Simulation summary

1. rhombohedral Pu3PdRb2O12 in No. 148: r2SCAN+U spin splitting between the valence band edges 0.31 eV, fully spin-polarised energy range at the bottom of the conduction band 0.56 eV
2. HfTiAg4 in P4/mmm: r2SCAN mean imaginary dielectric constant ε₂ due to interband transitions at wavelengths of 800 to 2500 nm 30
3. monoclinic C12H14O2S in No. 4: r2SCAN+rVV10 shifted to the HSE06 gap n(0) 1.77, high-frequency dielectric constant 3.15, RI at 589 nm 1.82, long-wavelength Δn 0.172, birefringence (λ = 589 nm) 0.197, Abbe number V_d 23
4. orthorhombic AgYCaS3 in No. 63: r2SCAN electron effective mass for density of states calculations 1.0 m_e, effective density of states in the conduction band at 300 K 2.6e+19 per cm³, energy of the next conduction band above the lowest one 0.16 eV, effective mass of a hole (m*_h) 0.99 m_e, valence-band density-of-states effective mass 1.1 m_e, 300 K effective density of valence-band states N_V 3e+19 per cm³
5. tetragonal Pt2FeZr in No. 139: r2SCAN mean imaginary dielectric constant ε₂ due to interband transitions at wavelengths of 800 to 2500 nm 17
6. monoclinic CsLaC2O6 in No. 15: r2SCAN bulk/shear modulus ratio 2.51, longitudinal elastic wave velocity (v_l) 4.37 km s⁻¹, transverse elastic wave velocity v_t 2.23 km s⁻¹, Debye sound velocity v_D 2.50 km s⁻¹, θ_Debye 296 K, minimum lattice contribution to the thermal conductivity 0.78 W m⁻¹ K⁻¹
7. SrLaCuGe3 in Fmmm: r2SCAN Sr 4d PDOS at E_F (states/eV/Sr atom) 0.63, La 5d PDOS at E_F (states/eV/La atom) 0.87, La 4f PDOS at E_F (states/eV/La atom) 0.11, Cu 3d PDOS at E_F (states/eV/Cu atom) 0.094, Ge 4s PDOS at E_F (states/eV/Ge atom) 0.015, Ge 4p PDOS at E_F (states/eV/Ge atom) 0.24
8. IrSi64 in R-3m: r2SCAN density of states at the Fermi energy including spin-orbit interaction 0.14 per eV per atom, atomization energy per atom with SOC 4.64 eV atom⁻¹
9. hexagonal AuZr4C2S in No. 187: r2SCAN interband ε_2 at 3 eV 11, interband ε_2 at 5 eV 8.2
10. monoclinic Ti4AgS8 in No. 12: r2SCAN Re(ε) at 633 nm 7.3, imaginary part of the dielectric constant at a wavelength of 633 nm 8.3
11. hexagonal GaInO3: r2SCAN in-plane electron effective mass m*_ab 0.23 m_e, electron effective mass along the c axis 0.22 m_e
12. SiO2 in Cmcm: r2SCAN with spin–orbit coupling electronic band gap at the r2SCAN+SOC level 6.17 eV [expt.: SiO2 (phase not stated): band gap 9.0 eV (indirect)]
13. Cs2Mg3VF12 in C2/m: r2SCAN+U shifted to the HSE06 gap refractive index at 589 nm in a direction 15° from the a axis 1.48, b-axis refractive index at 589 nm 1.49, refractive index at 50° from [001] at a wavelength of 589 nm 1.50
14. cubic AgKCs2F6 in No. 225: r2SCAN F-site V_zz 12.8 ×10²¹ V/m², electric field gradient asymmetry η at the fluorine nucleus 0.00
15. monoclinic Be2Li2S3 in No. 15: r2SCAN energy offset between the first and second valence bands 0.13 eV
16. monoclinic MgAg5Cl12 in No. 12: r2SCAN+rVV10 ΔE_f -0.81 eV atom⁻¹